{"formula": "C₁₀H₄N₂S₂", "sg": "#2", "case": "-1% biaxial strain in the (010) plane", "xc": "r2SCAN+D3(BJ)", "remark": "doubtful", "CBM effective mass [mₑ]": 1.97}
{"formula": "HfSnS₂Se₂", "sg": "#164", "xc": "r2SCAN+rVV10", "CBM effective mass [mₑ]": 0.42}
{"formula": "n-butane (C₄H₁₀)", "case": "at 4 GPa", "xc": "mTASK", "CBM effective mass [mₑ]": 1.04}
{"formula": "YHCl2", "sg": "P63/mmc", "xc": "DFT-LDA", "CBM effective mass [mₑ]": 0.70}